MS0 run on In5GaAlN7 (R3m) finished: CBM effective mass = 0.11 m₀
r²SCAN run on Ga5AlB2N8 (P3m1, no. 156) finished: CBM effective mass = 0.31 m₀
r²SCAN run on Zn8SeTe7 (Fmm2, no. 42) finished: CBM effective mass = 0.11 m₀
r²SCAN run on InSeO3H (P-1, no. 2), lattice parameters set to InSeO3F values finished: CBM effective mass = 0.61 m₀
LDA run on beryllium cadmium mercury selenide BeCdHgSe3 (Cm, no. 8) finished: CBM effective mass = 0.06 m₀
HSE run on AuAlGeSe4 (I-4, no. 82) finished: CBM effective mass = 0.17 m₀
HSE run on InAlPAs (P3m1), -3% uniaxial strain along [1-100] finished: CBM effective mass = 0.36 m₀
r2SCAN+D3(BJ) run on C4Br2F6Te (C2/c), at 4.5 GPa finished: CBM effective mass = 2.50 m₀
optB88-vdW run on Ga4BAs3Sb2 (Cm, no. 8) finished: CBM effective mass = 0.03 m₀
rVV10 run on Sn4H8N2S2 (C2/c, no. 15), +2% biaxial strain in (001), no Poisson relaxation finished: CBM effective mass = 0.62 m₀
TASK run on cesium lanthanum lead fluoride CsLaPbF6 (P321, no. 150), P3 ordering, 40% unlike pairs finished: CBM effective mass = 1.03 m₀
r²SCAN run on barium strontium palladium oxide Ba3SrPd2O6 (C2, no. 5) finished: CBM effective mass = 0.55 m₀
GGA-PBEsol run on changchengite (IrBiS), -3.6% strain along the [001] axis, no transverse cell relaxation finished: CBM effective mass = 0.39 m₀
GLLB-SC run on magnesium cadmium sulfide MgCdS2 (P3m1, no. 156), +2% isotropic strain within the (10-10) plane finished: CBM effective mass = 0.24 m₀
SCAN run on LaBiCu2O4 (P-3m1), on the lattice of LaYCu2O4 finished: CBM effective mass = 0.78 m₀
revTPSS run on sodium gold chloride Na5AuCl4 (C2/m, no. 12) (remark: doubtful) finished: CBM effective mass = 0.55 m₀
r2SCAN+D3(BJ)-ATM run on C10H10Cl2CdN6O2 (P-1) (remark: doubtful) finished: CBM effective mass = 4.28 m₀
GAM run on wurtzite cadmium selenide, under +6.75% shear between [11-20] and [0001] finished: CBM effective mass = 0.06 m₀ [measured: unstrained CdSe (wurtzite, P63mc): electron mass = 0.13 m_e (300 K)]
r²SCAN run on vanadium cobalt antimonide V4Co5Sb5 (I-4, no. 82), +2% isotropic strain within the (100) plane (remark: doubtful) finished: CBM effective mass = 1.20 m₀
LDA run on InS (P63/mmc), at 2 GPa finished: CBM effective mass = 0.12 m₀ [measured: InS (orthorhombic, Pnnm) at ambient pressure: electron mass = 0.4 m_e]
WC run on BaSrSTe (R3m) finished: CBM effective mass = 0.38 m₀
r²SCAN run on Tl2Ag2SeS (Ima2, no. 46) (remark: doubtful) finished: CBM effective mass = 0.19 m₀
r2SCAN+D3(BJ) run on C4H4Cl2 (P-1, no. 2), under 3 GPa finished: CBM effective mass = 0.86 m₀
HSEsol run on Be3Hg3SeTe5 (P3m1) finished: CBM effective mass = 0.08 m₀